{"compound": "Hf₂C", "space_group": "Fd-3m", "system": "zirconium-on-hafnium substitution, 1 out of 32", "method": "DFT-PBEsol", "mean density of states in a window of roughly ±0.4 eV centred on E_F [states/eV per atom]": 0.376}
{"compound": "rock-salt TiC", "space_group": "Fm-3m", "system": "Re substituting for Ti, 1 in 16", "method": "rev-vdW-DF2", "mean density of states in a window of roughly ±0.4 eV centred on E_F [states/eV per atom]": 0.271}
{"compound": "TiPtSe₃Te", "space_group": "P3m1", "system": "rhodium-on-platinum substitution, 1 out of 4", "method": "r2SCAN-L", "mean density of states in a window of roughly ±0.4 eV centred on E_F [states/eV per atom]": 0.518}
{"compound": "YbSb₂O₄Br", "space_group": "P4/mmm", "method": "DFT-PBEsol", "mean density of states in a window of roughly ±0.4 eV centred on E_F [states/eV per atom]": 0.288}
{"compound": "Co₃NiSi₈", "space_group": "P4/mmm", "method": "DFT-r2SCAN", "mean density of states in a window of roughly ±0.4 eV centred on E_F [states/eV per atom]": 0.262}
{"compound": "CuGa5", "space_group": "I4/mcm", "method": "DFT (LDA)", "remark": "doubtful", "mean density of states in a window of roughly ±0.4 eV centred on E_F [states/eV per atom]": 0.319}
{"compound": "CaPd2Ag4", "space_group": "I4/mmm", "system": "neutral Ag interstitial, 28-atom cell", "method": "r2SCAN+SOC", "mean density of states in a window of roughly ±0.4 eV centred on E_F [states/eV per atom]": 0.328}
{"compound": "Nb₂MoRu", "space_group": "Fm-3m", "method": "DFT-r2SCAN", "mean density of states in a window of roughly ±0.4 eV centred on E_F [states/eV per atom]": 0.448}
{"compound": "TaW₂Mo₂Si₁₀", "space_group": "I4/mmm", "system": "antimony-on-silicon substitution (next to 1 Mo, 5 Si and 4 W), 5% Sb substitution", "method": "DFT-r2SCAN", "mean density of states in a window of roughly ±0.4 eV centred on E_F [states/eV per atom]": 0.157}
{"compound": "Nb₂NiPtSi₄", "space_group": "P-4m2", "method": "DFT-PBEsol", "mean density of states in a window of roughly ±0.4 eV centred on E_F [states/eV per atom]": 0.528, "E_mix (ref. NbNiSi₂ and NbPtSi₂, both P4/nmm) [meV atom⁻¹]": -20.32}
{"compound": "PdCuIn4", "space_group": "I422", "system": "neutral N interstitial, 24-atom cell", "method": "DFT-PBEsol", "remark": "doubtful", "mean density of states in a window of roughly ±0.4 eV centred on E_F [states/eV per atom]": 0.338}
{"compound": "Sr3Ni4Sb4", "space_group": "I-42m", "method": "optB88-vdW", "mean density of states in a window of roughly ±0.4 eV centred on E_F [states/eV per atom]": 0.683}
{"compound": "Co2C", "space_group": "Pnnm", "system": "Bi substituting for Co, 1 in 16", "method": "DFT-HSE06", "remark": "doubtful: the cell isn't fully relaxed", "mean density of states in a window of roughly ±0.4 eV centred on E_F [states/eV per atom]": 0.459}
{"compound": "BaBi4O6Br2", "space_group": "I4/mmm", "method": "HISS", "remark": "doubtful", "mean density of states in a window of roughly ±0.4 eV centred on E_F [states/eV per atom]": 0.040}
{"compound": "Co₃Ni", "space_group": "I4/mmm", "system": "gallium-on-cobalt substitution (site 2 of 2), 1 out of 24", "method": "TASK", "mean density of states in a window of roughly ±0.4 eV centred on E_F [states/eV per atom]": 0.818, "spin polarisation in the vicinity of the Fermi level [%]": -70.70, "net μ_spin per cell [Bohr magnetons]": 48.03, "largest atomic spin magnetic moment [Bohr magnetons]": 1.969}
{"compound": "Nb₁₂Pd₃In", "space_group": "Pmmm", "system": "neutral palladium vacancy (site 1 of 2), supercell of 32 atoms", "method": "HSE12s", "mean density of states in a window of roughly ±0.4 eV centred on E_F [states/eV per atom]": 0.886}
{"compound": "Co7Ge2Si2", "space_group": "P3m1", "system": "neutral Si vacancy (8-fold site), 33-atom cell", "method": "DFT-HSE06", "mean density of states in a window of roughly ±0.4 eV centred on E_F [states/eV per atom]": 0.271, "spin polarisation in the vicinity of the Fermi level [%]": 4.65, "net μ_spin per cell [Bohr magnetons]": 27.04, "largest atomic spin magnetic moment [Bohr magnetons]": 2.183}
{"compound": "Sr₂IrCoSi₂", "space_group": "P-4m2", "system": "ruthenium-on-iridium substitution, 1 out of 4", "method": "DFT-PBEsol", "mean density of states in a window of roughly ±0.4 eV centred on E_F [states/eV per atom]": 0.563}
{"compound": "RhNi₄Cu₁₅", "space_group": "P4/mmm", "method": "MGGAC", "mean density of states in a window of roughly ±0.4 eV centred on E_F [states/eV per atom]": 0.660}
{"compound": "Sr₂NiPt₅Ga₈", "space_group": "Imma", "system": "pair in the far arrangement", "method": "rev-vdW-DF2", "mean density of states in a window of roughly ±0.4 eV centred on E_F [states/eV per atom]": 0.441}
{"compound": "Pd₁₃Te₃", "space_group": "Fd-3m", "system": "selenium-on-tellurium substitution (site 1 of 2), 1 out of 6", "method": "DFT-r2SCAN", "mean density of states in a window of roughly ±0.4 eV centred on E_F [states/eV per atom]": 0.592}
{"compound": "Pt₆AgSn", "space_group": "P4/mmm", "system": "lithium-on-silver substitution, 1 out of 4", "method": "r2SCAN+SOC", "mean density of states in a window of roughly ±0.4 eV centred on E_F [states/eV per atom]": 0.774}
{"compound": "tetragonal CsO₂", "system": "neutral nitrogen interstitial defect, supercell of 24 atoms", "method": "DFT-r2SCAN", "mean density of states in a window of roughly ±0.4 eV centred on E_F [states/eV per atom]": 1.235}
{"compound": "Ba₈Sr₆Ir", "space_group": "R-3", "system": "neutral carbon interstitial defect, supercell of 30 atoms", "method": "DFT-r2SCAN", "mean density of states in a window of roughly ±0.4 eV centred on E_F [states/eV per atom]": 1.138}
{"compound": "UOs2", "space_group": "P63/mmc", "system": "La substituting for U, 25% La", "method": "MS0", "mean density of states in a window of roughly ±0.4 eV centred on E_F [states/eV per atom]": 1.503, "net μ_spin per cell [Bohr magnetons]": 0.003, "largest atomic spin magnetic moment [Bohr magnetons]": 0.003}
{"compound": "Co₄Ni₃Ag", "space_group": "P-4m2", "method": "DFT-r2SCAN", "mean density of states in a window of roughly ±0.4 eV centred on E_F [states/eV per atom]": 0.933, "spin polarisation in the vicinity of the Fermi level [%]": -70.22, "largest atomic spin magnetic moment [Bohr magnetons]": 1.988}
{"compound": "YTiPt6", "space_group": "P4/mmm", "system": "neutral Pt vacancy (next to 8 Pt, 2 Ti and 2 Y), 32-atom cell", "method": "DFT-r2SCAN", "mean density of states in a window of roughly ±0.4 eV centred on E_F [states/eV per atom]": 0.465}
{"compound": "Sr₂Pd₄P₃Sb", "space_group": "P-4m2", "system": "neutral palladium vacancy (site 3 of 3), supercell of 30 atoms", "method": "DFT-r2SCAN", "mean density of states in a window of roughly ±0.4 eV centred on E_F [states/eV per atom]": 0.459}
{"compound": "Rb₂IrF₆", "space_group": "Fm-3m", "method": "optB88-vdW", "remark": "doubtful: the average over energy may be far from the value at the Fermi level itself, and can even change the other way", "mean density of states in a window of roughly ±0.4 eV centred on E_F [states/eV per atom]": 0.612, "spin polarisation in the vicinity of the Fermi level [%]": -50.54}
{"compound": "Cu₃NiTe₄", "space_group": "P-43m", "method": "r2SCAN+SOC", "mean density of states in a window of roughly ±0.4 eV centred on E_F [states/eV per atom]": 0.712}
{"compound": "Cd₃PbSSeTe₂", "space_group": "Fmmm", "method": "MVS", "mean density of states in a window of roughly ±0.4 eV centred on E_F [states/eV per atom]": 0.117}
{"compound": "La₂AgBi", "space_group": "P4/mmm", "method": "r2SCAN+SOC", "mean density of states in a window of roughly ±0.4 eV centred on E_F [states/eV per atom]": 0.849}